PBEsol predicts that AuCuBa2As2 in C2/m (sheared by +1.5% between the [010] and [100] axes) has a density of states within about 0.4 eV of the Fermi energy of 0.187 states/eV per atom, a strain energy per atom of 0.622 meV/atom and a σ_shear of 0.520 GPa. PBEsol predicts that Mo4VNb in P21/m (biaxially strained by +2.4% in the (001) plane) has a density of states within about 0.4 eV of the Fermi energy of 0.603 states/eV per atom and an average in-plane normal stress (+ tensile, − compressive) of 8.841 GPa. PBEsol predicts that Pb2Ta in Fddd (uniaxially strained by +3% along [010]) has a density of states within about 0.4 eV of the Fermi energy of 0.550 states/eV per atom, a strain energy per atom of 8.016 meV/atom and a uniaxial normal stress (compression negative) of 3.337 GPa. r2SCAN gives Fe5VS8 in Pm (ε_biax = -2.4% in the (001) plane, all other strains zero) a density of states within about 0.4 eV of the Fermi energy of 0.611 states/eV per atom, a strain energy per atom of 12.30 meV/atom and an average in-plane normal stress (+ tensile, − compressive) of -5.571 GPa. PBEsol gives CuAuBr6 in P3 a density of states within about 0.4 eV of the Fermi energy of 0.780 states/eV per atom and an energy per atom referenced to the R-3 atomic arrangement of 8.507 meV/atom. PBEsol predicts that Ga2In2B2AsSb5 in Pmm2 (at 4.5 GPa) has a density of states within about 0.4 eV of the Fermi energy of 0.073 states/eV per atom. r2SCAN predicts that PbSi7C3Ge5 in R3m (at 12 GPa) has a density of states within about 0.4 eV of the Fermi energy of 0.104 states/eV per atom. PBEsol predicts that AuAgPt2W2 in Imma has a density of states within about 0.4 eV of the Fermi energy of 0.418 states/eV per atom. mBEEF gives Mo3TaSe6Te2 in P3m1 a density of states within about 0.4 eV of the Fermi energy of 0.232 states/eV per atom, a spin polarization near the Fermi level of -2.95 % and a largest on-site spin moment of 0.426 μ_B. r2SCAN gives TiSn2NbTe8 in P3m1 a density of states within about 0.4 eV of the Fermi energy of 0.517 states/eV per atom. HSE06 predicts that Ir7Fe in Fm-3m has a density of states within about 0.4 eV of the Fermi energy of 0.620 states/eV per atom and a largest on-site spin moment of 3.741 μ_B. HSE06 predicts that anticotunnite Mg2Si ([001] axis strained by +1.6%, remaining dimensions unchanged) has a density of states within about 0.4 eV of the Fermi energy of 0.137 states/eV per atom.